First-principles data

Within N12, a Zn_Ag center in Ag2 Ca1 In5 (Immm, No. 71) (on 1 of 6 sublattice sites) (remark: doubtful: it includes the strain energy of another functional's geometry) is found to have an energy of substitution of 0.19 eV. Within PBEsol, a Mn_Ti center (6-fold site) in Ni4 Si4 Ti3 (C2/m, No. 12) (on 1 of 9 sublattice sites) is found to have an energy of substitution of 1.96 eV. A Fe_Cr center (site 2 of 2) in Cr3C2 (chrome carbide) (Cmcm, No. 63) (on 1 of 18 sublattice sites) was studied in r²SCAN, where its energy of substitution equals 1.02 eV. Within PBEsol, Ce1 Ge2 Ir2 (P4/nmm, No. 129) is found to have a ΔH_f of -0.77 eV atom⁻¹. A (11-20) slab of C1 Ge3 Si3 Sn1 (R3m, No. 160) (thickness t = 9.6 Å) was studied in LDA, where its mean density of states in a window of roughly ±0.2 eV centred on E_F equals 0.241 states/eV per atom. A S_Te center (next to 3 Pb and 3 Sn) in Mg1 Pb3 Sn2 Te6 (P-1, No. 2) (on 1 of 18 sublattice sites) was studied in PBEsol, where its energy of substitution equals -0.18 eV. A (0 1 0) slab of Ge1 O8 Si1 Sn2 (Imm2, No. 44) (thickness t = 9.7 Å) was studied in WC, where its E_vac − E_VBM equals 7.03 eV. A Se_Br center (2-fold site) in CsBr3 (cesium tribromide) (R-3m, No. 166) (on 1 of 24 sublattice sites) was studied in PBEsol, where its total spin moment m_s of the cell equals 1 μ_B and its maximum site-projected spin moment equals 0.468 μ_B. Within r²SCAN, a thin (001)-oriented layer of Bi1 Ni1 Se1 (~9 Å thick, outermost Bi replaced by Sb) is found to have a calculated band gap of 0.00 eV. Within r2SCAN+rVV10, TiCoCuSn (F-43m) is found to have a calculated E_LUMO − E_HOMO of 0.113 eV. Within r²SCAN, a neutral V_Pt center (next to 6 Pt, 5 Rh and 1 Ru) in Pt6 Rh2 Ru1 (C2/m, No. 12) (36 atoms per supercell) is found to have an average nearest-neighbor outward relaxation at the defect site of -0.060 Å and a maximum atomic displacement in the host lattice of 0.090 Å. The (100) surface of ScAgGa (Immm) (6.7 Å film) was studied in PBEsol, where its mean density of states in a window of roughly ±0.2 eV centred on E_F equals 0.970 states/eV per atom. A (1 1 0) slab of Co1 Rh4 (I4/m, No. 87) (thickness t = 8.3 Å) was studied in PBEsol+DMFT, where its calculated band gap equals 0.00 eV. Within PBEsol, Co3 Ge1 Ni1 Si1 (Pmn21, No. 31) is found to have a minimum optical phonon frequency ω_min at the Γ point (imaginary modes negative) of 119.1 cm^-1. In1 N2 Sc3 Zn2 (Amm2, No. 38) was studied in PET-MAD-S 1.6 (machine-learned potential), where its frequency of the highest optical mode at Γ in the computed cell equals 539.0 cm^-1. Within HISS+SOC, a (1 0 0) slab of ordered AlP0.8Sb0.2 (I-4, No. 82) (thickness t = 8.8 Å) (remark: doubtful: it includes the strain energy of another functional's geometry) is found to have a surface formation energy of 1.80 J/m^2. Within LDA, a (11-20) slab of F6 Pd1 Zn1 (R-3, No. 148) (thickness t = 12.5 Å) is found to have an EA of 8.07 eV. Within TM, Pd substituting for Rh in Ti2Rh (I4/mmm) (1 in 9) is found to have a mean density of states in a window of roughly ±0.4 eV centred on E_F of 0.638 states/eV per atom. A Cu_Ga center (site 2 of 2) in β-gallium(III) selenide (on 1 of 12 sublattice sites) was studied in PBEsol (remark: doubtful), where its total spin moment m_s of the cell equals 0.105 μ_B and its maximum site-projected spin moment equals 0.030 μ_B. Within r²SCAN, a (0 0 1) slab of NpS (neptunium monosulfide) (Fm-3m, No. 225) (thickness t = 8.1 Å) is found to have a magnetization M of 2.10 Bohr magnetons per atom. Within LDA+U, CuSiO3 (Pmma) (remark: not the ground state) is found to have a maximum site-projected spin moment of 0.677 μ_B. Within LDA, a (11-20) slab of C2 Zr3 (R-3m, No. 166) (thickness t = 9.9 Å) is found to have a workfunction of 3.32 eV. Within WC, Pd1 Ti1 (P4/mmm, No. 123) is found to have a mean density of states in a window of roughly ±0.2 eV centred on E_F of 1.158 states/eV per atom and an average Fermi velocity of 3.756 10⁵ m/s. A (1 0 0) slab of Se5 Te1 Y5 (C2/m, No. 12) (thickness t = 12.2 Å) was studied in PBEsol, where its surface formation energy equals 1.31 J/m^2. Within HSEsol+SOC, ordered ScAs0.5Sb0.5 (C2/m, No. 12) is found to have a calculated band gap of 0.00 eV. The (010) surface of RuRhPtAl3 (Amm2) (8.3 Å film) was studied in PBEsol, where its workfunction equals 4.92 eV. A Ni_Co center in Ag1 Al2 Co1 (I-4m2, No. 119) (on 1 of 9 sublattice sites) was studied in PBEsol, where its a equals 3.662 Å, its unit-cell parameter c equals 8.123 Å, its average distance from the dopant site to its 12 nearest neighbors equals 2.700 Å and its relative change in volume per atom equals 0.157 %. A (0 1 0) slab of Mg6 S5 Se1 (C2/m, No. 12) (thickness t = 11.1 Å) was studied in HSE12s, where its EA equals 3.02 eV. Within HSE06, Sb substituting for Ge in GeSi7 (R-3m) (under +0.8% of biaxial strain in the (0001) plane ({111} on the underlying cubic axes), 1 in 4) (remark: doubtful: it includes the strain energy of another functional's geometry) is found to have an energy of substitution of -0.02 eV. An Ag_Ru center in Ba3 O9 Ru2 Zr1 (P63/mmc, No. 194) (on 1 of 4 sublattice sites) was studied in r2SCAN+rVV10, where its energy of substitution equals 4.08 eV. The (11-20) surface of HfTe (P-6m2) (7.4 Å film) was studied in r²SCAN, where its E_vac − E_VBM equals 3.67 eV. Cl15 K8 Rb4 Se1 Tl4 (Cm, No. 8) was studied in PBEsol, where its maximum site-projected spin moment equals 0.430 μ_B.